Simulation summary

rhombohedral Sc6OsO12 in R-3 by r2SCAN meta-GGA → volume 11 Å^3/atom
hexagonal IrZn2Ga in P6_3/mmc by r2SCAN meta-GGA → ε″ (interband, 0.5 eV) 53, ε″ (interband, 0.75 eV) 36, ε″ (interband, 1 eV) 23, ε″ (interband, 1.25 eV) 14, ε″ (interband, 1.5 eV) 8.8, ε″ (interband, 2 eV) 12